Computed values

Task: estimate the PBEsol+D3(BJ) result for C10H6Tl2F4N4 (space group C2/m) (remark: doubtful).
Answer: hole mass (harmonic mean over directions) 2.430 m_e

Q: What does DFT-r2SCAN give for Ca3Sc3Ge2TaO14 (space group P321)?
A: The hole mass (harmonic mean over directions) is 2.010 m_e.

Task: estimate the DFT-r2SCAN result for Sr2TaNO3 (space group Immm) (remark: doubtful).
Answer: hole mass (harmonic mean over directions) 0.362 m_e

Q: What does r²SCAN+D3(BJ)-ATM give for C22H32Te4 (space group P-1)?
A: The hole mass (harmonic mean over directions) is 1.147 m_e.

Q: What does SCAN give for HfCl4 (space group P2/c) (-1% equibiaxial strain in (001)) (remark: doubtful)?
A: The hole mass (harmonic mean over directions) is 1.685 m_e.

Task: estimate the PBEsol+D3 result for Cd6S2Se3Te (space group Pm) (uniaxially strained by +0.8% along [001]).
Answer: hole mass (harmonic mean over directions) 0.185 m_e

Task: estimate the DFT-r2SCAN result for Pb3MgS4 (space group Pmn21).
Answer: hole mass (harmonic mean over directions) 0.199 m_e

Q: What does DFT-PBEsol give for monoclinic Cu2SiS3 (space group Cc) (+5.4% shear strain between [100] and [010])?
A: The hole mass (harmonic mean over directions) is 0.567 m_e, the energy relative to the unstrained cell is 6.594 meV/atom and the shear stress is 2.281 GPa.